DFT results

| formula | space group | system | functional | remark | result | measured |
|---|---|---|---|---|---|---|
| Ni4In3Sn2Sb | P3m1, trigonal | -3.6% biaxial strain in the (0001) plane, other dimensions held | WC | - | DOS within ~0.2 eV of EF 0.352 states/eV per atom | - |
| Rh3Ru5 | P2/m, monoclinic | at 4 GPa | PBEsol | - | atomic volume 13.3 Å^3/atom | - |
| Mg2RuH6 | Fm-3m, cubic | - | B1WC | - | calculated minimum direct band gap 4.405 eV | - |
| AmOCl | P4/nmm, tetragonal | +1.5% uniaxial strain along [110] | mBEEF | doubtful | DOS within ~0.2 eV of EF 1.470 states/eV per atom; spin polarisation of the electronic states near the Fermi level 100 % | - |
| ordered Cd0.75Hg0.25Te | Amm2, orthorhombic | - | HSE06 | - | calculated band-gap energy 0.98 eV | Cd0.75Hg0.25Te (alloy, F-43m): optical gap = 1.03 eV (film, electrodeposited, annealed at 300 C, optical absorption) |
| Cu3ZnAl2 | Cmmm, orthorhombic | - | PBEsol | - | calculated band-gap energy 0.00 eV | - |
| Zr2IrAu | Pmc2_1, orthorhombic | - | PET-OMat-S (machine-learned potential) | - | atomic volume 19.6 Å^3/atom | - |
| Cs4RbAuO2Te | P4/mmm, tetragonal | on the lattice of Cs4RbAuO2Se | PBEsol | - | compression modulus 25 GPa | - |
| Hf3In | P6_3/mmc, hexagonal | - | MACE-MPA-0 (machine-learned potential) | - | compression modulus 112 GPa | - |
| Li2InNiF8 | Cmmm, orthorhombic | - | r2SCAN+rVV10 | doubtful | average electron effective mass 3.09 mₑ | - |
| Zr8MnNi | C2/m | +1.5% uniaxial strain along [010] | PET-OMat-S (machine-learned potential) | - | elastic strain energy 1.390 meV per atom; stress along the uniaxial loading direction (positive for tension) 1.436 GPa | - |
| Sc4PtAg2Ga | R-3m, rhombohedral | - | PBEsol | - | atomic volume 18.5 Å^3/atom | - |